Calculations on SrCaGe [Pnma] with r2SCAN meta-GGA yield a B$_{0}$ of 36 GPa.
Calculations on CuGePSe [R3m] with r2SCAN meta-GGA yield a B$_{0}$ of 78 GPa.
With r2SCAN meta-GGA, we obtain for UCu$_{2}$As$_{2}$ [P-3m1] a B$_{0}$ of 102 GPa.
Calculations on Y$_{5}$Ir$_{3}$ [P6$_{3}$/mcm] with r2SCAN meta-GGA yield a B$_{0}$ of 88 GPa.